{"compound": "ScGe2TaO8", "space_group": "I-4m2", "system": "neutral H interstitial, 24-atom cell", "method": "HSE06", "remark": "doubtful: differences from other cells or methods may come from unequal k-meshes, smearings or other settings", "max. atomic spin moment m_s [μB]": 0.488}
{"compound": "Pt (platinum)", "system": "substitutional Sn, 1/27 substitution", "method": "mBEEF", "remark": "doubtful", "ΔE_sub [eV]": -1.50}
{"compound": "In₅P₃Sb₂", "space_group": "C2", "system": "(100) face, 14.5 Å thick film", "method": "HISS+SOC", "calculated direct gap E_g,dir [eV]": 1.593}
{"compound": "RuGeSi", "space_group": "P4/nmm", "method": "PET-MAD-S 1.6 (machine-learned potential)", "E_form [eV/atom]": -0.26}
{"compound": "Cu₂ZnSnSe₄ (copper zinc tin selenide)", "space_group": "I4̄2m", "system": "Ru-on-Cu substitution, 1/8 substitution", "method": "PBEsol", "remark": "doubtful", "ΔE_sub [eV]": 2.16}
{"compound": "double perovskite BiLuSr₂O₆", "system": "(010) face, 5.9 Å thick film", "method": "HSE06", "calculated direct gap E_g,dir [eV]": 2.697}
{"compound": "Ga₂Fe₂S₅", "space_group": "P3̄m1", "method": "LDA", "remark": "not the ground state", "DOS within ~0.2 eV of E_F [states/eV per atom]": 0.904, "spin polarisation of the electronic states near the Fermi level [%]": -63.98, "max. atomic spin moment m_s [μB]": 3.017}
{"compound": "Y2RuFeSi2", "space_group": "P-4m2", "method": "HSE06", "DOS within ~0.4 eV of E_F [states/eV per atom]": 0.482}